Computed values

1. YBiSe (P4/nmm): AM05 (remark: doubtful: the k-mesh, or the interpolation on it, may be too coarse) mean density of states in a window of roughly ±0.4 eV centred on EF 0.146 states/eV per atom
2. Mg3AgCu2 (P4/mmm), neutral Cu vacancy, 24-atom cell: LDA mean density of states in a window of roughly ±0.4 eV centred on EF 0.307 states/eV per atom
3. Ti2Ru (I4/mmm), point defect Ta_Ti, 1 in 18: r2SCAN+SOC substitution energy 0.0 eV
4. CaSb3 (C2/m), neutral Ca-on-Sb antisite (3-fold site), 32-atom cell: r2SCAN+D3(BJ)-ATM mean density of states in a window of roughly ±0.4 eV centred on EF 0.223 states/eV per atom
5. NpSeO5, sheet: r2SCAN maximum atom-resolved spin moment 1.129 μ_B
6. ZrIrGa2 (Cmcm), (001) slab, 12.8 Å film: PBEsol E_vac − EF 4.3 eV
7. Cs4Sb2O5 (Cm): PBEsol ΔEf -1.6 eV/atom
8. RhGaSb (F-43m): PBEsol+DMFT highest long-lived on-site d-electron moment in the paramagnetic (PM) phase 0.017 μ_B, highest instantaneous on-site magnetic moment of the d electrons 1.119 μ_B
9. SrSb2 (P21/m), (110) surface, 12.7 Å film: r2SCAN surface energy 0.5 J/m²
10. CsRbNbI6 (F-43m): LDA ΔEf -1.3 eV/atom
11. RuIrCu2Al8 (C222), point defect Pb_Al (next to 11 Al, 2 Cu, 1 Ir and 1 Ru), 1 in 24: r2SCAN mean density of states in a window of roughly ±0.4 eV centred on EF 0.361 states/eV per atom
12. Y3GaN (R-3m), point defect Si_Ga, 1 in 7: HSE06 substitution energy 0.4 eV